Computed values

| Formula | Case | Functional | Remark | Result |
|---|---|---|---|---|
| rhombohedral perovskite LaAlO3 | N-Si pair (NO–SiAl), charge 0, atom: N with 1 Si at 1.79 Å, 1 Al at 1.95 Å and 4 La at 2.52 to 2.77 Å, part of the defect | r2SCAN ΔSCF | such values missed their lab check | N 1s core-level binding energy shift relative to substitutional N on the O site in charge state -1 0.55 eV; initial-state term of ΔEB(N 1s) (reference: N on the O site, defect charge -1) 0.49 eV; final-state relaxation contribution to the N 1s BE shift (reference: N on the O sublattice at charge -1) 0.06 eV |
| hydroxylated α-Al2O3 (0001) with a bridging OH density of 15.3 nm⁻² | reaction O-H* + SiH2(NMe2)2 → O-SiH2(NMe2)* + HNMe2 (first ligand exchange), 1.37 nm² cell | r2SCAN+rVV10 | - | pre-reaction HOMO level of the slab relative to E_vac -5.57 eV; lowest unoccupied energy level of the starting slab with respect to vacuum -0.60 eV; E_HOMO (slab, vs. vacuum, after reaction, any gas product removed) -5.41 eV; vacuum-aligned lowest empty level of the slab after reaction and purge of any gaseous product -0.60 eV |
| amorphous In-Ga-Zn oxide (In:Ga:Zn = 3:1:2) | O atom (bonded to 3 In and 1 Zn; 3.93 Å from the defect) at interstitial H (charge -1; as a hydroxyl; nearest metals Ga at 2.6 Å, In at 2.7 Å, In at 2.7 Å, Zn at 2.8 Å and Zn at 2.8 Å) | HSE06 on r2SCAN geometries | such values missed their lab check; a learned potential made the glass; metals trap two of the electrons, and in HSE06 such forms are almost never as stable as charge +1; includes a lasting rearrangement of the glass | oxygen-17 quadrupolar coupling C_Q -1.73 MHz |
| a-SiO2 with an areal Si-CH3 density of 4.1 per nm² | one impact of a neutral 15 eV Ar atom, incident along the normal, aimed at a point 0.1 Å from the middle of the widest gap between the top atoms, on a line that passes 1.83 Å from O 1.7 Å below the top and 1.53 Å from O 2.5 Å below the top, slab at 0 K, depths below the host's highest atom, negative above it | r2SCAN molecular dynamics | the total energy wasn't well conserved; one trajectory, not a mean; a learned potential made the glass | slab kinetic energy at 433.3 fs 3.72 eV |
| amorphous In-Ga-Zn-O (In:Ga:Zn = 3:2:1) | O atom (bonded to 1 In, 2 Ga and 1 Zn; 2.83 Å from the defect) at an O vacancy holding one H (charge -1; as H on metal; the missing O was bonded to 2 In, 1 Ga and 1 Zn; nearest metals Ga at 2.1 Å, In at 2.1 Å, Zn at 2.5 Å, In at 2.5 Å and In at 3.6 Å) | r²SCAN | such values missed their lab check; a learned potential made the glass; metals trap two of the electrons, and in HSE06 such forms are almost never as stable as charge +1; includes a lasting rearrangement of the glass | oxygen-17 quadrupolar coupling C_Q 2.98 MHz; quadrupole asymmetry parameter η 0.54 |
| cyclo-CH2CH2CH2CH2CH2CH2CH2CH2 adsorbed on Pt(111) | - | r2SCAN+rVV10//rev-vdW-DF2 | the same calculation in rev-vdW-DF2 missed its lab check | adsorption energy E_ads (negative = bound) -1.08 eV; formation energy with CH4(g) and H2(g) as reference states 5.11 eV |
| CaMgSi2O6 in the amorphous state | reaction Ca-O + H2 → Ca-H + H-O of one molecule with one Ca-O bond, at one 2.24 Å bond picked for a low transition state, with the attacked Ca bonded to 5 O, and the leaving O to 1 Si, 1 Mg and 1 Ca at angles of 99° and 107° to the bond | r2SCAN+rVV10 | this method missed its lab check on reaction energies; a learned potential made the glass; other bonds change too; the search is unsure in glasses with a metal; the attacked bond doesn't fully break | free energy change of the reaction at 25 °C with every gaseous species at 1 bar 1.28 eV; free energy change of the reaction at 400 °C with every gaseous species at 1 bar 1.79 eV; free energy change of the reaction at 900 °C with every gaseous species at 1 bar 2.48 eV |
| an extra W atom in amorphous HfO2 | charge +2, mean over cells' lowest sites | r²SCAN | this method missed its lab check; a learned potential made the glass | distance from W to its nearest neighbor 2.00 Å |